Calculations on scandium molybdenum oxide (Sc2MoO6) in Pbcn with r2SCAN meta-GGA yield an atomic volume of 12 Å3/atom.
With r2SCAN meta-GGA, we obtain for bismuth aluminum oxide (BiAlO3) in P212121 an atomic volume of 15 Å3/atom.
Calculations on Li4Ca2MgSi2N6 in C2/m with r2SCAN meta-GGA yield an atomic volume of 11 Å3/atom.
Calculations on CS2 in P42/nmc with vdW-DF-cx yield an atomic volume of 15 Å3/atom.
Calculations on MoMnCo2 in P42/mmc with r2SCAN meta-GGA yield an atomic volume of 12 Å3/atom.
With r2SCAN+rVV10, we obtain for scandium tungsten telluride (Sc2WTe5) in P1 an atomic volume of 29 Å3/atom.
Calculations on Si2Se3 in Cm with r2SCAN+rVV10 yield an atomic volume of 31 Å3/atom.
With DFT (PBEsol), we obtain for lithium titanium vanadium nitride (Li2Ti3VN6) in C2/m an atomic volume of 9 Å3/atom.
Calculations on NaGaSn7 intermetallic in P31 with r2SCAN+rVV10 yield an atomic volume of 33 Å3/atom.
With r2SCAN+rVV10, we obtain for Ge5OSe4 in P-3 an atomic volume of 22 Å3/atom.
With r2SCAN+rVV10, we obtain for Mg2Zn2SiN4 in P-1 an atomic volume of 11 Å3/atom.
With r2SCAN+rVV10, we obtain for Sn(OH)Br in Pnma an atomic volume of 18 Å3/atom.